Calculated properties

formula; space group; system; theory; calculated band gap with spin-orbit coupling, negative for an overlap [eV]
Heusler Fe2TiGe; -; temperature: 600, doping: 21; r²SCAN's bands with HSE06's correction to the gap (with spin-orbit coupling); 1.75
mercury tungsten sulfide (HgWS2); P-3m1, no. 164; temperature: 300, doping: 20; r2SCAN meta-GGA; 0.22
CsCuPTeSe2; P2_1/c, no. 14; temperature: 300, doping: 20; r²SCAN's bands with HSE06's correction to the gap (with spin-orbit coupling); 1.95